Calculated properties

At the ωB97X-D3(BJ) level, the product complex of the gas-phase ligand exchange ScCp3 + Al(CH3)3 → Sc(CH3)Cp2 + Al(CH3)2Cp (calculated as a singlet) shows a Sc-H Mayer bond order (additional bond between the two reactants) of 0.12 and a total Hirshfeld charge on the first reactant's atoms of 0.04 e.